HSE gives the Hf-Ni-Cu compound Hf<sub>4</sub>NiCu (P4/mmm) a calculated energy gap of 0.0 eV.
HSE gives rock-salt AgCl (Fm-3m) (-1.6% uniaxial strain along [111]) (remark: doubtful: the pseudopotential, basis or grid may have caused an error) a calculated energy gap of 1.7 eV. Experiment gives unstrained AgCl (rock-salt, Fm-3m) a band gap of 3.3 eV (indirect).
optB86b-vdW gives the Ta-W-Ag compound Ta<sub>2</sub>W<sub>2</sub>Ag (I4/mmm) a calculated energy gap of 0.0 eV.
DD-r2SCANH gives MgCdSeTe (R3m) (at the lattice parameters of MgZnSeTe) a calculated energy gap of 2.6 eV.
HSE gives KMgCuS2 (P2/c) (at 1.5 GPa) a calculated energy gap of 3.6 eV.
HSE predicts that zinc hafnium nitride (ZnHfN<sub>2</sub>) (I-42d) (ε<sub>biax</sub> = +2.4% in the (001) plane) has a calculated energy gap of 3.3 eV.
r2SCAN0 gives Ba<sub>2</sub>Sr<sub>2</sub>As<sub>2</sub>O (I4/mmm) a calculated energy gap of 2.1 eV.
HSE predicts that Ga<sub>3</sub>AlNSbAs<sub>2</sub> (Pm) has a calculated energy gap of 0.0 eV.